First-principles data

the fcc Cu Σ9 (114)[1-10] symmetric tilt GB (normal tension at 0 K with lateral dimensions held fixed, 54-site periodic bicrystal 2.5 Å wide at its narrowest, boundaries 12 Å apart) was studied in GGA-PBEsol (remark: not checked against measurements; a lower structure of the boundary may exist; the cell's two boundaries interact; the boundary gave way in part first, so it may depend much on the loading steps), where its change of theoretical tensile strength versus perfect crystal, same pulling direction, smallest cell equals -21.9 %. the (10-11)/[1-210] symmetric tilt GB in hcp Ru (normal tension at 0 K with lateral dimensions held fixed, 28-site periodic bicrystal 2.7 Å wide at its narrowest, boundaries 14 Å apart) was studied in GGA-PBEsol (remark: not checked against measurements), where its change of theoretical tensile strength versus perfect crystal, same pulling direction, smallest cell equals -15.5 %.